First-principles data

- AuCu3-type YPd3, r2SCAN-relaxed structure: r2SCAN with spin–orbit coupling + Boltzmann transport with a constant relaxation time (remark: the same calculation in r2SCAN missed its lab check on Hall coefficients for a constant mean free path) ordinary Hall coefficient for ωcτ ≪ 1 at 295 K (RH < 0 for electrons) 0.880 ×10⁻¹⁰ m³/C
- Chevrel-phase TlMo6S8, r2SCAN-relaxed structure: PBEsol + Boltzmann transport with a constant mean free path (remark: the same calculation in r2SCAN missed its lab check) 295 K ordinary Hall coeff. (low field, B along a, − for electrons, + for holes) -3.45 ×10⁻¹⁰ m³/C, RH (ordinary, B → 0, B ∥ c, T = 295 K, negative if electron-like) -3.85 ×10⁻¹⁰ m³/C, ordinary RH at 295 K (low-field limit, directional average, negative if electron-like) -3.58 ×10⁻¹⁰ m³/C
- Rh3Se8 (R-3, #148), r2SCAN-relaxed structure: HSE06 + Boltzmann transport with a constant relaxation time (remark: the same calculation in r2SCAN missed its lab check on Hall coefficients for a constant mean free path; so anisotropic that a polycrystal's value can lie far from the mean) 295 K ordinary Hall coeff. (low field, B along a, − for electrons, + for holes) -0.129 ×10⁻¹⁰ m³/C, RH (ordinary, B → 0, B ∥ c, T = 295 K, negative if electron-like) -12.2 ×10⁻¹⁰ m³/C, ordinary RH at 295 K (low-field limit, directional average, negative if electron-like) -4.16 ×10⁻¹⁰ m³/C
- LaPdAs (P6_3/mmc, #194), r2SCAN-relaxed structure: r2SCAN + Boltzmann transport with a constant relaxation time (remark: this method missed its lab check on Hall coefficients for a constant mean free path; the mean Hall coefficient's sign depends on the scattering that is assumed; so anisotropic that a polycrystal's value can lie far from the mean) 295 K ordinary Hall coeff. (low field, B along a, − for electrons, + for holes) 178 ×10⁻¹⁰ m³/C, RH (ordinary, B → 0, B ∥ c, T = 295 K, negative if electron-like) 170 ×10⁻¹⁰ m³/C, ordinary RH at 295 K (low-field limit, directional average, negative if electron-like) 175 ×10⁻¹⁰ m³/C
- In2Bi (P6_3/mmc, #194), r2SCAN-relaxed structure: LAK + Boltzmann transport with a constant relaxation time (remark: the same calculation in r2SCAN missed its lab check on Hall coefficients for a constant mean free path; without dispersion, so weakly bound layers or chains may lie too far apart; a component's sign depends on the scattering that is assumed) 295 K ordinary Hall coeff. (low field, B along a, − for electrons, + for holes) -3.29 ×10⁻¹⁰ m³/C, RH (ordinary, B → 0, B ∥ c, T = 295 K, negative if electron-like) 1.11 ×10⁻¹⁰ m³/C, ordinary RH at 295 K (low-field limit, directional average, negative if electron-like) -1.83 ×10⁻¹⁰ m³/C
- TiPt8 (I4/mmm, #139), r2SCAN-relaxed structure: PBEsol + Boltzmann transport with a constant mean free path (remark: the same calculation in r2SCAN missed its lab check; the mean Hall coefficient's sign depends on the scattering that is assumed) 295 K ordinary Hall coeff. (low field, B along a, − for electrons, + for holes) 0.105 ×10⁻¹⁰ m³/C, RH (ordinary, B → 0, B ∥ c, T = 295 K, negative if electron-like) 0.000 ×10⁻¹⁰ m³/C, ordinary RH at 295 K (low-field limit, directional average, negative if electron-like) 0.070 ×10⁻¹⁰ m³/C
- Y2Ru3Ge5 (Ibam, #72), r2SCAN-optimized geometry with lattice parameters c < a < b: r2SCAN with spin–orbit coupling + Boltzmann transport with a constant relaxation time (remark: the same calculation in r2SCAN missed its lab check on Hall coefficients for a constant mean free path; the mean Hall coefficient's sign depends on the scattering that is assumed; so anisotropic that a polycrystal's value can lie far from the mean) 295 K ordinary Hall coeff. (low field, B along a, − for electrons, + for holes) -7.23 ×10⁻¹⁰ m³/C, 295 K ordinary Hall coeff. (low field, B along b, − for electrons, + for holes) 14.3 ×10⁻¹⁰ m³/C, RH (ordinary, B → 0, B ∥ c, T = 295 K, negative if electron-like) 11.6 ×10⁻¹⁰ m³/C, ordinary RH at 295 K (low-field limit, directional average, negative if electron-like) 6.23 ×10⁻¹⁰ m³/C
- SrAuIn (Pnma), r2SCAN structure, axes b < a < c: r2SCAN with spin–orbit coupling + Boltzmann transport with a constant mean free path (remark: the same calculation in r2SCAN missed its lab check; the mean Hall coefficient's sign depends on the scattering that is assumed) 295 K ordinary Hall coeff. (low field, B along a, − for electrons, + for holes) -1.23 ×10⁻¹⁰ m³/C, 295 K ordinary Hall coeff. (low field, B along b, − for electrons, + for holes) -1.48 ×10⁻¹⁰ m³/C, RH (ordinary, B → 0, B ∥ c, T = 295 K, negative if electron-like) 1.37 ×10⁻¹⁰ m³/C, ordinary RH at 295 K (low-field limit, directional average, negative if electron-like) -0.447 ×10⁻¹⁰ m³/C
- YRh2B2C (I4/mmm, #139), r2SCAN-relaxed structure: PBEsol + Boltzmann transport with a constant mean free path (remark: the same calculation in r2SCAN missed its lab check) 295 K ordinary Hall coeff. (low field, B along a, − for electrons, + for holes) 2.50 ×10⁻¹⁰ m³/C, RH (ordinary, B → 0, B ∥ c, T = 295 K, negative if electron-like) 3.03 ×10⁻¹⁰ m³/C, ordinary RH at 295 K (low-field limit, directional average, negative if electron-like) 2.68 ×10⁻¹⁰ m³/C
- B2 YCd, r2SCAN-relaxed structure: PBEsol + Boltzmann transport with a constant relaxation time (remark: the same calculation in r2SCAN missed its lab check on Hall coefficients for a constant mean free path) ordinary Hall coefficient for ωcτ ≪ 1 at 295 K (RH < 0 for electrons) 2.36 ×10⁻¹⁰ m³/C
- CaCu2P2 (I4/mmm, #139), r2SCAN-relaxed structure: r2SCAN + Boltzmann transport with a constant relaxation time (remark: this method missed its lab check on Hall coefficients for a constant mean free path; the mean Hall coefficient's sign depends on the scattering that is assumed) 295 K ordinary Hall coeff. (low field, B along a, − for electrons, + for holes) 11.3 ×10⁻¹⁰ m³/C, RH (ordinary, B → 0, B ∥ c, T = 295 K, negative if electron-like) -4.79 ×10⁻¹⁰ m³/C, ordinary RH at 295 K (low-field limit, directional average, negative if electron-like) 5.97 ×10⁻¹⁰ m³/C
- BaNi2P2 (I4/mmm, #139), r2SCAN-relaxed structure: PBEsol + Boltzmann transport with a constant mean free path (remark: the same calculation in r2SCAN missed its lab check; a component's sign depends on the scattering that is assumed; so anisotropic that a polycrystal's value can lie far from the mean) 295 K ordinary Hall coeff. (low field, B along a, − for electrons, + for holes) -1.01 ×10⁻¹⁰ m³/C, RH (ordinary, B → 0, B ∥ c, T = 295 K, negative if electron-like) 0.517 ×10⁻¹⁰ m³/C, ordinary RH at 295 K (low-field limit, directional average, negative if electron-like) -0.503 ×10⁻¹⁰ m³/C
- Li4Ba3Bi4 (Immm, #71), relaxed using the r2SCAN functional, a the shortest axis and c the longest: r2SCAN + Boltzmann transport with a constant mean free path (remark: this method missed its lab check; without dispersion, so weakly bound layers or chains may lie too far apart; so anisotropic that a polycrystal's value can lie far from the mean) 295 K ordinary Hall coeff. (low field, B along a, − for electrons, + for holes) 52.2 ×10⁻¹⁰ m³/C, 295 K ordinary Hall coeff. (low field, B along b, − for electrons, + for holes) 306 ×10⁻¹⁰ m³/C, RH (ordinary, B → 0, B ∥ c, T = 295 K, negative if electron-like) 23.3 ×10⁻¹⁰ m³/C, ordinary RH at 295 K (low-field limit, directional average, negative if electron-like) 127 ×10⁻¹⁰ m³/C
- CrB-type strontium monosilicide, r2SCAN-optimized geometry with lattice parameters c < a < b: LAK + Boltzmann transport with a constant relaxation time (remark: the same calculation in r2SCAN missed its lab check on Hall coefficients for a constant mean free path; the mean Hall coefficient's sign depends on the scattering that is assumed; so anisotropic that a polycrystal's value can lie far from the mean) 295 K ordinary Hall coeff. (low field, B along a, − for electrons, + for holes) -14.8 ×10⁻¹⁰ m³/C, 295 K ordinary Hall coeff. (low field, B along b, − for electrons, + for holes) 52.6 ×10⁻¹⁰ m³/C, RH (ordinary, B → 0, B ∥ c, T = 295 K, negative if electron-like) 13.9 ×10⁻¹⁰ m³/C, ordinary RH at 295 K (low-field limit, directional average, negative if electron-like) 17.2 ×10⁻¹⁰ m³/C
- delafossite platinum cobalt oxide, r2SCAN-relaxed structure: r2SCAN with spin–orbit coupling + Boltzmann transport with a constant mean free path (remark: the same calculation in r2SCAN missed its lab check; the mean Hall coefficient's sign depends on the scattering that is assumed; may not be converged; so anisotropic that a polycrystal's value can lie far from the mean; numerically unsure, as it hardly conducts in one direction) 295 K ordinary Hall coeff. (low field, B along a, − for electrons, + for holes) -0.818 ×10⁻¹⁰ m³/C, RH (ordinary, B → 0, B ∥ c, T = 295 K, negative if electron-like) -2.21 ×10⁻¹⁰ m³/C, ordinary RH at 295 K (low-field limit, directional average, negative if electron-like) -1.28 ×10⁻¹⁰ m³/C
- 1T-rhodium ditelluride (P-3m1, #164), r2SCAN-relaxed structure: PBEsol + Boltzmann transport with a constant relaxation time (remark: the same calculation in r2SCAN missed its lab check on Hall coefficients for a constant mean free path; without dispersion, so weakly bound layers or chains may lie too far apart) 295 K ordinary Hall coeff. (low field, B along a, − for electrons, + for holes) 0.142 ×10⁻¹⁰ m³/C, RH (ordinary, B → 0, B ∥ c, T = 295 K, negative if electron-like) 1.42 ×10⁻¹⁰ m³/C, ordinary RH at 295 K (low-field limit, directional average, negative if electron-like) 0.569 ×10⁻¹⁰ m³/C
- Rh (Fm-3m): PBEsol + Boltzmann transport with electron-phonon scattering (remark: the same calculation in r2SCAN missed its lab check on Hall coefficients for a constant mean free path) ordinary Hall coefficient for ωcτ ≪ 1 at 295 K (RH < 0 for electrons) 0.647 ×10⁻¹⁰ m³/C, phonon-limited μH(295 K) 16 cm²/Vs
- Pd5Pb3 (C2/c, #15), r²SCAN geometry, cell setting with c < b < a: r2SCAN with spin–orbit coupling + Boltzmann transport with a constant mean free path (remark: the same calculation in r2SCAN missed its lab check) ordinary RH at 295 K (low-field limit, directional average, negative if electron-like) 1.82 ×10⁻¹⁰ m³/C
- Pd2As (Cmc2_1, #36), r²SCAN geometry, a < c < b setting: PBEsol + Boltzmann transport with a constant mean free path (remark: the same calculation in r2SCAN missed its lab check) 295 K ordinary Hall coeff. (low field, B along a, − for electrons, + for holes) -10.4 ×10⁻¹⁰ m³/C, 295 K ordinary Hall coeff. (low field, B along b, − for electrons, + for holes) 0.936 ×10⁻¹⁰ m³/C, RH (ordinary, B → 0, B ∥ c, T = 295 K, negative if electron-like) 3.65 ×10⁻¹⁰ m³/C, ordinary RH at 295 K (low-field limit, directional average, negative if electron-like) -1.95 ×10⁻¹⁰ m³/C
- Sr3In4Pb (Cmcm, #63), relaxed using the r2SCAN functional, a the shortest axis and c the longest: r2SCAN + Boltzmann transport with a constant mean free path (remark: this method missed its lab check; the mean Hall coefficient's sign depends on the scattering that is assumed; the bands' parts of the mean Hall coefficient nearly cancel, so unequal scattering could change even its sign; so anisotropic that a polycrystal's value can lie far from the mean) 295 K ordinary Hall coeff. (low field, B along a, − for electrons, + for holes) -38.4 ×10⁻¹⁰ m³/C, 295 K ordinary Hall coeff. (low field, B along b, − for electrons, + for holes) -4.98 ×10⁻¹⁰ m³/C, RH (ordinary, B → 0, B ∥ c, T = 295 K, negative if electron-like) 31.5 ×10⁻¹⁰ m³/C, ordinary RH at 295 K (low-field limit, directional average, negative if electron-like) -3.96 ×10⁻¹⁰ m³/C
- WRh3 (P6_3/mmc, #194), r2SCAN-relaxed structure: HSE06 + Boltzmann transport with a constant mean free path (remark: the same calculation in r2SCAN missed its lab check) 295 K ordinary Hall coeff. (low field, B along a, − for electrons, + for holes) 0.968 ×10⁻¹⁰ m³/C, RH (ordinary, B → 0, B ∥ c, T = 295 K, negative if electron-like) 3.42 ×10⁻¹⁰ m³/C, ordinary RH at 295 K (low-field limit, directional average, negative if electron-like) 1.79 ×10⁻¹⁰ m³/C
- Hf2In5 (P4/mbm, #127), r2SCAN-relaxed structure: HSE06 + Boltzmann transport with a constant relaxation time (remark: the same calculation in r2SCAN missed its lab check on Hall coefficients for a constant mean free path; so anisotropic that a polycrystal's value can lie far from the mean) 295 K ordinary Hall coeff. (low field, B along a, − for electrons, + for holes) 6.76 ×10⁻¹⁰ m³/C, RH (ordinary, B → 0, B ∥ c, T = 295 K, negative if electron-like) 2.84 ×10⁻¹⁰ m³/C, ordinary RH at 295 K (low-field limit, directional average, negative if electron-like) 5.45 ×10⁻¹⁰ m³/C
- NaSn5 (P-421m), r2SCAN structure: HSE06 + Boltzmann transport with a constant relaxation time (remark: the same calculation in r2SCAN missed its lab check on Hall coefficients for a constant mean free path; so anisotropic that a polycrystal's value can lie far from the mean) 295 K ordinary Hall coeff. (low field, B along a, − for electrons, + for holes) -6.41 ×10⁻¹⁰ m³/C, RH (ordinary, B → 0, B ∥ c, T = 295 K, negative if electron-like) 0.185 ×10⁻¹⁰ m³/C, ordinary RH at 295 K (low-field limit, directional average, negative if electron-like) -4.21 ×10⁻¹⁰ m³/C
- L12 trinickel silicide: RPBE + Boltzmann transport with electron-phonon scattering (remark: the same calculation in r2SCAN missed its lab check on Hall coefficients for a constant mean free path) ordinary Hall coefficient for ωcτ ≪ 1 at 295 K (RH < 0 for electrons) -13.8 ×10⁻¹⁰ m³/C, phonon-limited μH(295 K) 32 cm²/Vs